{"compound": "L12 FePd3", "space_group": "Pm-3m", "system": "Mo substituting for Fe, 1 in 8", "method": "r²SCAN+rVV10", "substitution energy [eV]": 0.42}
{"compound": "Mo2Ta2Si2BC5", "space_group": "P3m1", "system": "far pair", "method": "rSCAN", "density of states within about 0.4 eV of the Fermi level [states/eV per atom]": 0.452}
{"compound": "Ni5Pd2Co2", "space_group": "C2/m", "method": "GGA-PBEsol", "bulk modulus [GPa]": 221}
{"compound": "NbTiSb", "space_group": "P4/nmm", "method": "GGA-PBEsol", "formation energy [eV per atom]": -0.36}
{"compound": "Cu8Ge", "space_group": "I4/mmm", "system": "(100) surface, 11.4 Å film", "method": "r²SCAN", "theoretical band gap [eV]": 0.00}
{"compound": "TiBaPN", "space_group": "P4/nmm", "method": "TASK", "density of states within about 0.4 eV of the Fermi level [states/eV per atom]": 0.092}
{"compound": "NbHf4N5", "space_group": "I4/m", "method": "GGA-PBEsol", "lowest optical phonon at the zone centre (negative if imaginary) [cm⁻¹]": 112.3}
{"compound": "SnAuLa(11-20) slab", "space_group": "P63mc", "system": "7.1 Å film", "method": "GGA-PBEsol", "density of states within about 0.2 eV of the Fermi level [states/eV per atom]": 0.808}
{"compound": "AlInPSb(11-20) slab", "space_group": "P3m1", "system": "8.5 Å film", "method": "r²SCAN", "electron affinity [eV]": 3.75}
{"compound": "NaH3O2", "space_group": "Pbca", "system": "sheet, 2 layers", "method": "HSE06+D3", "theoretical smallest direct gap [eV]": 5.748}
{"compound": "A15 triniobium aluminide", "system": "substitutional As on the Nb site, 1 in 24", "method": "r²SCAN", "substitution energy [eV]": -0.63}
{"compound": "Ru3W(100) slab", "space_group": "I4/mmm", "system": "9.5 Å film", "method": "r²SCAN", "surface energy [J/m²]": 3.32}